DFT results

Compound & Space group & Method & Result \\
\hline
Al$_2$GaB$_2$P$_5$ & Cm, no. 8 & DFT-HSE06 & mean distance from Al to its 4 nearest neighbours 2.330 Å; mean distance from Ga to its 4 nearest neighbours 2.320 Å \\
In$_2$AlGaSe$_6$ & P1, no. 1 & DFT-r2SCAN & mean distance from Al to its 4 nearest neighbours 2.415 Å \\
InAl$_2$P$_3$ & Cc, no. 9 & DFT-r2SCAN & mean distance from Al to its 4 nearest neighbours 2.377 Å \\
AlInGa4P4Sb2 & P1 & DFT-HSE06 & mean distance from Al to its 4 nearest neighbours 2.467 Å \\
Ca$_2$AlGa$_3$Te$_8$ & Pm, no. 6 & DFT-r2SCAN & mean distance from Al to its 4 nearest neighbours 2.637 Å; mean distance from Ga to its 4 nearest neighbours 2.642 Å \\
Al$_2$In$_2$PAsSb$_2$ & Fmm2, no. 42 & DFT-r2SCAN & mean distance from Al to its 4 nearest neighbours 2.564 Å \\
Al$_4$GaP$_3$Se$_3$ & Pmm2, no. 25 & DFT-HSE06 & mean distance from Al to its 4 nearest neighbours 2.388 Å \\
AlInGa4P2As4 & C222 & DFT-HSE06 & mean distance from Al to its 4 nearest neighbours 2.448 Å \\